DFT results

Within HSE06, alpha-INZr (space group Pmmn, no. 59) is found to have a calculated least direct gap of 2.19 eV.

FeNbO4 (space group C2/m) was studied in r2SCAN+rVV10, where its shear modulus equals 60 GPa and its Young's modulus equals 162 GPa.

Within HSE06, La2MgGeO6 (space group R-3) is found to have a complexity factor of the electrons in HSE06 of 1.6, an electron mass in HSE06, in the lightest direction of 1.16 mₑ, an electron mass in HSE06, in the heaviest direction of 1.18 mₑ, a least vertical distance from the electrons' band to the next, near its edge, in HSE06 of 0.02 eV, an assured complexity factor of the electrons in HSE06 of 1.6 and an assured density-of-states mass of the electrons in HSE06 of 1.59 mₑ.

Within G0W0 from r2SCAN (with r2SCAN's spin-orbit coupling added), rhombohedral In₂S₄Zn (space group R3m, no. 160) is found to have a calculated least direct gap by G0W0 with spin-orbit coupling of 1.31 eV and a calculated excess of the least direct gap over the band gap by G0W0 with spin-orbit coupling of 0.00 eV.

monoclinic Ba₂O₄Ti (space group P2₁/c, no. 14) was studied in HSE06, where its calculated least direct gap equals 5.92 eV.

Within r2SCAN+rVV10, the (10-10) surface of CaCoOTe (space group P63mc) is found to have an ionization energy of 4.85 eV.

Within r²SCAN, tetragonal AgBaIn₂Sn (space group I4mm, no. 107) is found to have a shear modulus of 23 GPa and a Young's modulus of 60 GPa.

Within PBEsol, orthorhombic CuNi₄Tb (space group Cmmm, no. 65) is found to have a volume of 13.2 Å³ per atom.